Task: estimate the TPSS result for InSbS3 (R3m).
Answer: hole effective mass mh* harmonically averaged over directions 0.678 m_e

Q: What does bond-order (force field) give for Cd3Se2Te (P3m1) (P3m1 order with 17% unlike pairs)?
A: The average volume per atom is 30 Å3/atom.

Task: estimate the DFT-PBE result for C3Si2 (R3m).
Answer: formation energy 0.4 eV/atom

Task: estimate the PET-OMat-S (machine-learned potential) result for CaMnFeP2 (I-4m2).
Answer: minimum optical phonon frequency ω_min at the Γ point (imaginary modes negative) 189.4 cm^-1

Task: estimate the SevenNet-l3i5 (machine-learned potential) result for Sc2GaAl3N6 (Cm) (-1% uniaxial strain along [001]).
Answer: ΔE vs. the undeformed cell 0.720 meV per atom and uniaxial tensile stress (negative in compression) -1.904 GPa

Task: estimate the DFT (LDA) result for Bi2S2Te (I41md) (remark: doubtful: it includes the strain energy of another functional's geometry).
Answer: formation energy -0.1 eV/atom

Q: What does hybrid DFT (HSE06) give for In3P2Sb (P3m1) (-2% biaxial strain in the (0001) plane)?
A: The computed bandgap energy is 0.0 eV.

Task: estimate the DFT-PBE result for MnHfO3 (R3c) (-0.75% biaxial strain in the (0001) plane).
Answer: lattice strain Δd/d0 of the (0001) planes 0.764 %

Task: estimate the DFT-PBEsol result for In2AsSb (P-4m2).
Answer: average volume per atom 24 Å3/atom

Q: What does DFT (r2SCAN) give for In4Ga2As3Sb3 (C2)?
A: The average volume per atom is 30 Å3/atom.

Q: What does DFT (r2SCAN) give for Cd7Ge (P4/mmm)?
A: The formation energy is 0.1 eV/atom.

Task: estimate the LDA+U result for MgGeSi2O6 (R3).
Answer: CBM effective mass 1.07 m_e